DFT results

[VASP (r2SCAN)] InP (dopant: Zn, doping level: 3×10¹³/cm³, strain: +0.55%) (remark: the next with an even envelope): ΔE to the next level = 25.6 meV